RPBE run on sulfur diffusion in the Ru lattice (remark: the same calculation in r2SCAN missed its lab check) finished: energy of substitutional S relative to the lowest-energy S configuration there = 0.00 eV, energy of the S–vacancy complex on Ru sites above the most stable S configuration there = 1.69 eV, ΔE_int for S (interstitial or interstitialcy, relative to the most stable S state there) = 1.90 eV
DFT (PBEsol) run on S diffusion along the Σ5 (210)[001] symmetric tilt grain boundary in fcc Ir (remark: the same calculation in r2SCAN missed its lab check) finished: energy of substitutional S relative to the lowest-energy S configuration there = 0.00 eV, energy of the S–vacancy complex on Ir sites above the most stable S configuration there = 0.81 eV, ΔE_int for S (interstitial or interstitialcy, relative to the most stable S state there) = 0.45 eV
RPBE run on S diffusion along the Σ3 (112)[1-10] symmetric tilt grain boundary in bcc Mo (remark: the same calculation in r2SCAN missed its lab check) finished: energy of substitutional S relative to the lowest-energy S configuration there = 0.00 eV, ΔE_int for S (interstitial or interstitialcy, relative to the most stable S state there) = 0.87 eV
RPBE run on S GB diffusion, Σ5 (001) twist boundary in fcc Rh (remark: the same calculation in r2SCAN missed its lab check) finished: energy of substitutional S relative to the lowest-energy S configuration there = 0.00 eV, energy of the S–vacancy complex on Rh sites above the most stable S configuration there = 0.68 eV, ΔE_int for S (interstitial or interstitialcy, relative to the most stable S state there) = 0.09 eV
RPBE+D4 run on sulfur diffusion in the Cu lattice (remark: the same calculation in r2SCAN missed its lab check) finished: energy of substitutional S relative to the lowest-energy S configuration there = 0.00 eV, energy of the S–vacancy complex on Cu sites above the most stable S configuration there = 1.32 eV